Calculated properties

Task: estimate the Meep, on r²SCAN result for cubic LuPt6Y in Fm-3m, cubic.
Answer: wire-grid extinction ratio at 193 nm 16.1 dB and wire-grid transmittance at 193 nm 29 %

Task: estimate the r²SCAN+rVV10 result for a (10-10) slab of trigonal Ta2Ti in P-3m1, trigonal.
Answer: work function 4.19 eV

Q: What does r2SCAN give for tetragonal InIr2Pt4Sn in P4/mmm, tetragonal?
A: The shear modulus is 101 GPa and the Young's modulus is 267 GPa.

Q: What does HSE06 give for tetragonal AlN in P4_2/mnm, tetragonal?
A: The computed band gap is 5.22 eV.
Measurements on AlN (hexagonal) find a band gap of 6.2 eV (300 K, direct).